{"formula": "COH adsorbed on Rh(100)", "xc": "rev-vdW-DF2", "shortest adsorbate-to-substrate C–Rh bond distance [Å]": 2.11, "intra-adsorbate C–O bond length [Å]": 1.36, "intra-adsorbate O–H bond length [Å]": 0.98}